Crystal	Case	Theory	Remark	¹⁷O NMR quadrupolar coupling parameter C_Q [MHz]
InGaZnO4 with an amorphous structure	O atom (bonded to 1 In and 2 Ga; 3.19 Å from the defect) at interstitial H (charge +1; as a hydroxyl; nearest metals Ga at 2.4 Å, Ga at 2.6 Å, In at 2.7 Å, In at 2.8 Å and In at 2.8 Å)	LAK on r2SCAN geometries	such values missed their lab check; a learned potential made the glass; the sign means little, as η is near 1	-3.69